Computed values

Task: estimate the DFT-r2SCAN result for Ag segregated at the Σ7 (321)[-111] symmetric tilt grain boundary in fcc Cu (substituting on the most open Cu site, one solute atom per 0.96 nm²) (remark: this method missed its lab check).
Answer: segregation energy from a substitutional site in bulk Cu (negative if bound) -0.56 eV